Simulation summary

Q: What does DD-PBE0 on HSE06 geometries give for Na on C's site in C (Fd-3m) (charge 0, spin 3/2, about Td symmetry, nucleus: C with 4 C at 1.52 to 1.54 Å, 3.67 Å from the atom with the most spin, mean of 12 alike)?
A: The isotropic ¹³C hyperfine coupling a is 2.36 MHz, the axial ¹³C hyperfine coupling b (A∥ = a + 2b) is 0.51 MHz and the net spin on the atom (in its Voronoi cell) is 0.009 electrons.

Task: estimate the r²SCAN on HSE06 geometries result for a Mg dopant on a Si site next to a Ti dopant on a Si site (Mg_{Si}–Ti_{Si}) in 4H-silicon carbide (4H polytype, charge 0, spin 1, on the quasi-cubic site of Si and the quasi-cubic site of Si, about C1 symmetry, nucleus: C with 3 Si at 1.85 to 1.87 Å and 1 Mg at 2.14 Å, with the most spin) (remark: the ground state is unsure; in a test radical the isotropic part was over 25% off the all-electron value).
Answer: isotropic ¹³C hyperfine coupling a 34.4 MHz and axial ¹³C hyperfine coupling b (A∥ = a + 2b) 22.4 MHz